Calculated properties

compound & system & method & remark & result \\
\hline
H/O/TiN(111) with a full O layer on the next-layer N sites and an H:O ratio of 1:3, H sitting on O & reaction O-H* + HfCp(OMe)3 → O-Hf(C5H5)(OMe)2* + MeOH (with further changes of bonds; HfCp(OMe)3 = (cyclopentadienyl)trimethoxohafnium), surface cell area 0.93 nm² & rev-vdW-DF2//r²SCAN+rVV10 & not checked against measurements & ΔE, separated reactants → adsorbed products -1.38 eV \\
H-covered Si(001)-2×1 & reaction H(g) + H* → H2(g) (abstraction by a radical) at a surface Si atom, 2.36 nm² cell & r²SCAN+rVV10 & not checked against measurements & E(separated products) − E(separated reactants) -1.16 eV; ΔE$_{rxn}$ from the separated reactants to the adsorbed products, prior to desorption -1.19 eV; desorption energy of the gas-phase product 0.02 eV \\
MoI$_2$(ad) → MoI(ad) + I(ad) on β-Mo$_2$N(001) (Mo/N-terminated) & - & r²SCAN+rVV10//rev-vdW-DF2 & this method puts whole depositions too far uphill; the program warned about an electronic state & reaction energy for separately adsorbed reactants and products -0.05 eV \\
the reaction acac* + CH3CH2OH* → Hacac* + CH3CH2O* on Co(0001) & Hacac: acetylacetone (enol), acac: acetylacetonate & optB88-vdW//rev-vdW-DF2 & not checked against measurements & reaction energy for separately adsorbed reactants and products -0.14 eV \\
loss of one H atom from adsorbed COOH to the surface, forming CO$_2$* and H*, on Si-terminated Mo$_5$Si$_3$(110) & - & optB88-vdW//rev-vdW-DF2 & not checked against measurements & reaction energy for separately adsorbed reactants and products -0.34 eV \\
surface reaction Rh(CH$_2$CHCH$_2$)(CO)$_2$* + O* ⟶ Rh(CH$_2$CHCH$_2$)(CO)* + CO$_2$* on the Rh(211) slab & - & rev-vdW-DF2 & this method puts whole depositions too far uphill & reaction energy for separately adsorbed reactants and products 0.23 eV \\
surface reaction NbBr(ads) → Nb(ads) + Br(ads) on Si-terminated NbSi$_2$(10$\bar{1}$2) & - & RPBE//rev-vdW-DF2 & this method puts whole depositions too far uphill; the surface itself rearranges & reaction energy for separately adsorbed reactants and products 0.98 eV \\
surface reaction CHCHCHCCCHO* + O* ⟶ CHCHCHCCCO* + OH* on the Ru(10$\bar{1}$1) slab & - & RPBE//rev-vdW-DF2 & not checked against measurements & reaction energy for separately adsorbed reactants and products 0.77 eV \\
clean W(110) surface & reaction MoF6 → MoF5* + F* at a full inhibitor layer of 3-hexyne (bound by hexyne → C6H9* + ½ H2; 3.4 per nm²), surface cell area 1.48 nm² & r²SCAN+rVV10 & not checked against measurements; a product has no bond to the surface, and might desorb & ΔE, separated reactants → adsorbed products -1.49 eV \\
a-SiO$_2$ with an OH site density of 4.1 sites/nm² & reaction O-[C5H13O2Si]* + Hf(MeCp)2Me(OMe) → O-Hf(MeCp)2(OMe)* + [C5H13O2Si]Me (Hf(MeCp)2Me(OMe) = methoxo(methyl)bis(methylcyclopentadienyl)hafnium) at a full inhibitor layer of trimethoxy(propyl)silane (bound by Si(nPr)(OMe)3 + H* → SiC5H13O2* + CH4O; 2.8 per nm²), less one molecule per cell,, surface cell area 1.45 nm² & ωB97M-V//r²SCAN+rVV10 & not checked against measurements; a spectator ligand has slipped on or left its metal; one patch of a glass that a learned potential made; the slab has a lower form & ΔE, separated reactants → adsorbed products 0.14 eV \\
loss of one H atom from adsorbed Ta(C$_2$H$_5$)Br$_4$ to the surface, forming Ta(C$_2$H$_4$)Br$_4$* and H*, on Al-terminated Al$_3$Ta(110) & - & r²SCAN+rVV10//rev-vdW-DF2 & this method puts whole depositions too far uphill & reaction energy for separately adsorbed reactants and products 0.49 eV \\
the reaction CH3CH* → CH2CH* + H* on Si-terminated TiSi(210) (axes b < c < a) & - & RPBE//rev-vdW-DF2 & not checked against measurements & reaction energy for separately adsorbed reactants and products 0.50 eV \\
NH$_2$(a) + O(a) → NH(a) + OH(a) on CsCl-type RuSi(110) (Ru/Si-terminated) & - & r²SCAN+rVV10//rev-vdW-DF2 & not checked against measurements & reaction energy for separately adsorbed reactants and products 0.10 eV \\
elementary step TaCl$_5$* + SiH$_3$* → TaCl$_4$* + SiH$_3$Cl* on Si-terminated TaSi$_2$(10$\bar{1}$2) & - & optB88-vdW//rev-vdW-DF2 & this method puts whole depositions too far uphill & reaction energy for separately adsorbed reactants and products 0.23 eV \\
the reaction CH3OH* → CH3O* + H* on Mo(321) & - & RPBE//rev-vdW-DF2 & not checked against measurements & reaction energy for separately adsorbed reactants and products -1.70 eV \\
fluorosilicate glass (SiOF) with 7% F (modelled as Si36F8O68) & reaction Si-F + HF → Si-F + HF of one molecule with one Si-F bond, at one 1.58 Å bond picked as typical, with the attacked Si bonded to F at 1.58, O at 1.60, O at 1.61 and O at 1.61 Å, and the leaving F to 1 Si & rev-vdW-DF2 on r²SCAN+rVV10 geometries & the same calculation in r2SCAN+rVV10 missed its lab check on reaction energies; the glass is a bond-switching model; an exchange, so it measures only a rearrangement of the glass & reaction energy E$_{rxn}$ (w.r.t. the isolated molecule and bare glass, by-product outgassed, negative if downhill) 0.00 eV \\
hydrogenated amorphous silicon carbonitride (SiCN:H) with 39% H (modelled as Si36N22C28H54) & reaction Si-C + NH3 → Si-NH2 + H-C of one molecule with one Si-C bond, at one 1.85 Å bond picked as typical, with the attacked Si bonded to 1 H, 1 N and 2 C, and the leaving C to 1 H and 3 Si at angles of 106°, 110° and 116° to the bond & rev-vdW-DF2 on r²SCAN+rVV10 geometries & the same calculation in r2SCAN+rVV10 missed its lab check on reaction energies; the glass is a bond-switching model & ΔE$_{rxn}$ (vs. free molecule + empty glass, negative = favourable) 1.12 eV \\
reaction MoOCl$_4$* + SiH$_3$* → MoOCl$_3$* + SiH$_3$Cl* on the Si-terminated tetragonal MoSi$_2$(112) surface & - & RPBE//rev-vdW-DF2 & this method puts whole depositions too far uphill; the surface itself rearranges & reaction energy for separately adsorbed reactants and products 0.13 eV \\
formation of Al(CH$_3$CH(CH$_2$)CH$_3$)* and acac* from Al(CH$_3$CH(CH$_2$)CH$_3$)(acac)* on the Al/Ni-terminated (110) facet of NiAl & acac: acetylacetonate & r²SCAN+rVV10//rev-vdW-DF2 & this method puts whole depositions too far uphill & reaction energy for separately adsorbed reactants and products 0.90 eV \\
(0001)-oriented beta-Si$_3$N$_4$ with surface concentrations of 6.0 NH$_2$/nm2 and 6.0 NH/nm2 & reaction N-SiH3* + N → N-SiH2* + NH (hydrogen abstraction by a radical; following N-H* + SiH3(NiPr2) → N-SiH3* + HNiPr2; the grafted Si is bonded to one NH of the surface), cell area 1.50 nm² & rev-vdW-DF2//r²SCAN+rVV10 & not checked against measurements & net energy change from isolated reactants to isolated products 0.15 eV; energy of the adsorbed products relative to the separated reactants, prior to desorption -0.10 eV; E$_{des}$ of the gas-phase product 0.25 eV \\
loss of one F atom from adsorbed SiClF to the surface, forming SiCl* and F*, on Si-terminated CoSi$_2$(111) & - & r²SCAN+rVV10//rev-vdW-DF2 & not checked against measurements & reaction energy for separately adsorbed reactants and products 0.04 eV \\
the reaction CH3N(C)CH2CCH* → CH3N(C)CH2C* + CH* on Ni(111) & - & optB88-vdW//rev-vdW-DF2 & not checked against measurements & reaction energy for separately adsorbed reactants and products 0.41 eV \\
fluorinated ($\bar{1}$11)-oriented slab of monoclinic HfO$_2$ with 18.3 × 10¹⁴ fluorine atoms per cm² & ligand transfer F* + GaCl3 → Cl* + GaFCl2, which hands Cl to a top Hf atom (originally bonded to 5 F and 3 O), 1.31 nm² supercell & HSE06-D3(BJ)//r²SCAN+rVV10 & not checked against measurements; other bonds change too; the starting site has a lower form; the surface is metastable, as it has a lower form & energy of reaction between the separated reactants and the separated products 0.71 eV; ΔE$_{rxn}$ (separated reactants → adsorbed products, before desorption) -0.66 eV; desorption energy of the volatile product 1.37 eV \\
the reaction Ti(CH3)Cl2* → Ti(CH3)Cl* + Cl* on Si-terminated C54-TiSi2(111) & - & optB88-vdW//rev-vdW-DF2 & this method puts whole depositions too far uphill; a pose that displaces a surface atom is lower & reaction energy for separately adsorbed reactants and products 0.04 eV \\
the reaction CH2CHC* → CHCHC* + H* on Al-terminated Al3Ti(110) & - & optB88-vdW//rev-vdW-DF2 & not checked against measurements & reaction energy for separately adsorbed reactants and products 0.22 eV \\
reaction AlI$_3$* + CoCl$_2$* → AlClI$_3$* + CoCl* on the Al/Co-terminated CoAl(110) surface & - & r²SCAN+rVV10//rev-vdW-DF2 & this method puts whole depositions too far uphill; an adsorbate has partly split; the energy of spin polarization is rev-vdW-DF2's; the program warned about an electronic state; the slab's lower magnetic state isn't used & reaction energy for separately adsorbed reactants and products 0.73 eV \\
CH$_3$CH(CH$_2$)CH$_3$(a) → CH$_3$C(CH$_2$)CH$_3$(a) + H(a) on Al$_3$Sc(111)-Al/Sc & - & rev-vdW-DF2 & not checked against measurements & reaction energy for separately adsorbed reactants and products 0.19 eV \\
reaction Al(CH3)2(Cp)* → Al(CH3)2* + (Cp)* on Al-terminated γ-TiAl(110) & - & rev-vdW-DF2 & this method puts whole depositions too far uphill & reaction energy for separately adsorbed reactants and products -0.04 eV \\
reaction cyclo[CCCHCHCH]* → CHCHCHCC* on Ni-terminated δ-Ni2Si(100) (axes b < a < c) & - & rev-vdW-DF2 & not checked against measurements & reaction energy for separately adsorbed reactants and products 0.79 eV \\
CHC(a) → C2(a) + H(a) on the Ir(111) facet & - & optB88-vdW//rev-vdW-DF2 & not checked against measurements & reaction energy for separately adsorbed reactants and products 0.75 eV \\
the reaction MoCp2* → Mo(Cp)* + (Cp)* on Si-terminated Mo3Si(110) & - & optB88-vdW//rev-vdW-DF2 & this method puts whole depositions too far uphill & reaction energy for separately adsorbed reactants and products -1.16 eV \\
the reaction CH3N(CH3)CHC(CH3)(O)O* → CH3N(CH)CH3* + CH3C(O)O* on Cu(111) & - & r²SCAN+rVV10//rev-vdW-DF2 & not checked against measurements & reaction energy for separately adsorbed reactants and products -0.55 eV \\